First-principles data

crystal  symmetry  theory  distance to the next valence band [eV]
RbKZrO3  C2/c  r²SCAN  0.05
Hg3SiSe2F6  P-3m1  r2SCAN+rVV10  0.00
Ag2InGaS4  I-4  r²SCAN  0.14
Tl2GeOS2  P-1  r2SCAN+rVV10  0.18
LaTeF  P4/nmm  r²SCAN  0.00
calcium metaborate dihydrate  C2/c  r²SCAN  0.00
C5H4O2S3  P21/c  r2SCAN+rVV10  0.00
Li2PbSiS4  I-42m  r²SCAN  0.25
CsRb2Cd2Cl7  I4/mmm  r2SCAN+rVV10  0.00
Ba4Bi3SbO12  C2/m  r²SCAN  0.43
AgBSe2  P-1  r2SCAN+rVV10  0.53
NaCeCuTe3  Cmcm  r2SCAN+rVV10  0.00